[RPBE//r²SCAN+rVV10] bare Ge(100)-p(2×2), buckled-dimer reconstruction, reaction MeOH → OMe* + H* (dissociative adsorption), periodic surface cell, 1.28 nm² (remark: not checked against measurements): adsorption energy before reaction (negative if bound) = -0.13 eV, reaction energy (from the separated reactants to the product) = -0.37 eV, reaction energy (from the separated reactants to the product, at the best site found) = -0.60 eV
[rev-vdW-DF2//r²SCAN+rVV10] (0001) face of beta-Si₃N₄ bearing 6.0 fluorine atoms and 6.0 NH per square nanometer, ligand transfer F* + Hhfac → hfac* + HF, which hands hfac to a top Si atom (originally bonded to 3 N and 1 F), 1.50 nm^2 surface supercell (remark: not checked against measurements): adsorption energy before reaction (negative if bound) = -0.46 eV, reaction energy (from the separated reactants to the adsorbed products, before desorption) = 0.51 eV, reaction energy (from the separated reactants to the separated products, in the surface's lowest form found) = 0.70 eV
[RPBE//r²SCAN+rVV10] a-SiO₂ with a surface fluorine concentration of 4.1 at./nm², etch step (*O)2SiF2 + CF3(g) → (*O)SiF2(CF3) + *O• (CF3• breaking the Si-O back bond, from the Si side), initial bond lengths of one Si at the site: Si–F 1.56, 1.58 Å and Si–O 1.60, 1.61 Å, 1.61 Å bond cleaved, 1.45 nm² cell (remark: not checked against measurements; one patch of a glass that a learned potential made; one site of one small amorphous model; the surface is metastable, as it has a lower form): adsorption energy before reaction (negative if bound) = 0.35 eV
[rev-vdW-DF2//r²SCAN+rVV10] otherwise hydrogen-terminated Si(110) surface, reaction Ga(CH3)3(g) → Ga(CH3)2* + CH3* (dissociative adsorption) at two top atoms that face each other across a trough (bare Si and bare Si), periodic surface cell, 1.25 nm² (remark: not checked against measurements): adsorption energy before reaction (negative if bound) = -0.42 eV, reaction energy (from the separated reactants to the product) = -2.80 eV